formula, space group, case, method, remark, result
YAu4Zn3, R-3m, "(10-10) surface, 3.8 Å film", r²SCAN, doubtful, DOS within ~0.2 eV of E_F 0.421 states/eV per atom
Sn2O3 (ditin trioxide), No. 12, "2D form, 2-layer stack", HSE06+D3(BJ), -, conduction band minimum below the vacuum level 3.18 eV
B2 VRu, No. 221, "vanadium-site copper, 1 in every 16 substituted", r²SCAN, -, substitutional energy -0.40 eV
Pb4GeTe5, No. 166, "(11-20) surface plane, thickness t = 8.9 Å", HSE, -, ionization energy 5.00 eV
LiCdInSe3, No. 8, -, vdW-DF-C09, -, m_e* 0.14 m_e
NbWS3Se, No. 6, "2D form, 1-layer", TM, -, DOS within ~0.2 eV of E_F 0.437 states/eV per atom
Ir4MgCd2Si, No. 38, -, r2SCAN-L, doubtful: it includes the strain energy of another functional's geometry, "energy of mixing ΔE_mix (reference states: Ir4Cd3Si and Ir4Mg3Si, both in space group I4/mmm) -6.673 meV per atom"
ZrPdTe4, No. 164, "neutral palladium-on-tellurium antisite (next to 3 Pd), 24-atom host supercell", r²SCAN, -, DOS within ~0.4 eV of E_F 0.354 states/eV per atom